DFT results

formula  space group  system  functional  remark  result
orthorhombic AgYSe₂  P2₁2₁2₁  Y self-interstitial  r2SCAN with HSE06 band edges  further charges may be stable; From another starting structure this defect rearranged the whole cell, so a lower form exists, its energies are upper limits, and its levels may be wrong  no. of unpaired e⁻ (charge +3) 0.00; no. of unpaired e⁻ (charge +2) 1; no. of unpaired e⁻ (charge +1) 0.00; no. of unpaired e⁻ (charge 0) 1
monoclinic KAuI₄O₁₂  C2  missing O atom, Wyckoff position 4c at (0.03, 0.43, 0.2)  r2SCAN with HSE06 band edges  further charges may be stable  no. of unpaired e⁻ (charge +2) 0.00; no. of unpaired e⁻ (charge +1) 1; no. of unpaired e⁻ (charge 0) 0.00
rhombohedral AlIn₃O₆  R-3  In self-interstitial  r2SCAN with HSE06 band edges  further charges may be stable  no. of unpaired e⁻ (charge +3) 0.00; no. of unpaired e⁻ (charge +2) 1
α-ZnP2  P43212  O on P's site, site 8b at 0.01 0.02 0.37  r2SCAN with HSE06 band edges  -  no. of unpaired e⁻ (charge +1) 0.00; no. of unpaired e⁻ (charge 0) 1; no. of unpaired e⁻ (charge -1) 0.00
2H-molybdenum disulfide  -  Ba-on-Mo substitution  r2SCAN+rVV10 with HSE06 band edges  further charges may be stable  no. of unpaired e⁻ (charge +1) 1; no. of unpaired e⁻ (charge 0) 0.00
hexagonal MoW₂Se₆  P-6m2  F-on-Se substitution, Wyckoff site 2g, x = 0, y = 0, z = 0.08  r2SCAN+rVV10 with HSE06 band edges  further charges may be stable  no. of unpaired e⁻ (charge +1) 0.00; no. of unpaired e⁻ (charge 0) 1; no. of unpaired e⁻ (charge -1) 0.00
cubic NbTaCu₆Se₈  F-43m  F-on-Se substitution, reduced coordinates (0.12, 0.12, 0.12), position 16e  r2SCAN with HSE06 band edges  -  no. of unpaired e⁻ (charge +1) 0.00; no. of unpaired e⁻ (charge 0) 1; no. of unpaired e⁻ (charge -1) 0.00
tetragonal AcSF  P4/nmm  N-on-S substitution  r2SCAN with HSE06 band edges  further charges may be stable  no. of unpaired e⁻ (charge +3) 0.00; no. of unpaired e⁻ (charge +2) 1; no. of unpaired e⁻ (charge 0) 1; no. of unpaired e⁻ (charge -1) 0.00
trigonal InScCu₂O₄  P-3m1  interstitial H  r2SCAN with HSE06 band edges  -  no. of unpaired e⁻ (charge +1) 0.00; no. of unpaired e⁻ (charge 0) 1
SrGa2Ge2O8  P21/c  Si on Ga's site, site 4e at 0.07 0.69 0.05  r2SCAN with HSE06 band edges  -  no. of unpaired e⁻ (charge +1) 0.00; no. of unpaired e⁻ (charge 0) 1; no. of unpaired e⁻ (charge -1) 0.00
rhombohedral K₃B₆O₁₀Br  R3m  Se-on-Br substitution  r2SCAN with HSE06 band edges  -  no. of unpaired e⁻ (charge +1) 2; no. of unpaired e⁻ (charge 0) 1; no. of unpaired e⁻ (charge -1) 0.00
yavapaiite-type BaHfP₂O₈  -  Ba self-interstitial  r2SCAN with HSE06 band edges  further charges may be stable  no. of unpaired e⁻ (charge +2) 0.00; no. of unpaired e⁻ (charge +1) 1
LaMg2NbN4  Pmn21  W on Nb's site  r2SCAN with HSE06 band edges  further charges may be stable  no. of unpaired e⁻ (charge +1) 0.00; no. of unpaired e⁻ (charge 0) 1
Ag2SnSeS2  Cmc21  Sb on Sn's site  r2SCAN+rVV10 with HSE06 band edges  -  no. of unpaired e⁻ (charge +1) 0.00; no. of unpaired e⁻ (charge 0) 1; no. of unpaired e⁻ (charge -1) 0.00
niobium trisulfide-I  -  F-on-S substitution, 2i site at (0.04, 0.13, 0.84)  r2SCAN+rVV10 with HSE06 band edges  -  no. of unpaired e⁻ (charge 0) 1; no. of unpaired e⁻ (charge -1) 0.00
rhombohedral SrC₂O₂N₂ (strontium cyanate)  R3c  N on the O site, 18b site (0.14, 0.43, 0.81)  r2SCAN with HSE06 band edges  -  no. of unpaired e⁻ (charge +1) 2; no. of unpaired e⁻ (charge 0) 1; no. of unpaired e⁻ (charge -1) 0.00
Cs2Pd(N3)4  P21/c  N vacancy, site 4e at 0.16 0.68 0.63  r2SCAN with HSE06 band edges  Its formation energy is below zero at every Fermi level, so either the crystal takes up this defect in bulk, or a competing phase that would limit it isn't listed  no. of unpaired e⁻ (charge +1) 0.00; no. of unpaired e⁻ (charge 0) 1; no. of unpaired e⁻ (charge -1) 0.00
orthorhombic Sn₂MgO₃  Pnma  Ce-on-Sn substitution, Wyckoff position 4c at (0.36, 0.25, 0.83)  r2SCAN with HSE06 band edges  -  no. of unpaired e⁻ (charge +1) 1; no. of unpaired e⁻ (charge -1) 1
orthorhombic Ba₂AsSe₃Br  Pnma  F-on-Se substitution, 8d: 0.21, 0.0, 0.42  r2SCAN+rVV10 with HSE06 band edges  -  no. of unpaired e⁻ (charge +1) 0.00; no. of unpaired e⁻ (charge 0) 1; no. of unpaired e⁻ (charge -1) 0.00
monoclinic V₂Te₂O₉  P2₁/c  Mo-on-vanadium substitution, reduced coordinates (-0.0, 0.25, 0.04), position 4e  r2SCAN with HSE06 band edges  further charges may be stable  no. of unpaired e⁻ (charge +1) 0.00; no. of unpaired e⁻ (charge 0) 1
monoclinic YBaKSi₂O₇  P2₁/c  Al-on-Si substitution, reduced coordinates (0.33, 0.73, 0.38), position 4e  r2SCAN with HSE06 band edges  -  no. of unpaired e⁻ (charge +1) 0.00; no. of unpaired e⁻ (charge 0) 1; no. of unpaired e⁻ (charge -1) 0.00
tetragonal SrS₂ (strontium disulfide)  I4/mcm  N-on-S substitution  r2SCAN with HSE06 band edges  -  no. of unpaired e⁻ (charge +1) 2; no. of unpaired e⁻ (charge 0) 1; no. of unpaired e⁻ (charge -1) 0.00
orthorhombic Pt₂PdMgO₆  Cmmm  missing O atom, lattice site 8p, (x, y, z) = (0.21, 0.37, 0)  r2SCAN with HSE06 band edges  further charges may be stable  no. of unpaired e⁻ (charge 0) 0.00; no. of unpaired e⁻ (charge -1) 1
InP (indium phosphide)  -  Co-on-In substitution  r2SCAN+rVV10 with HSE06 band edges  further charges may be stable  no. of unpaired e⁻ (charge +2) 0.00; no. of unpaired e⁻ (charge 0) 2; no. of unpaired e⁻ (charge -1) 3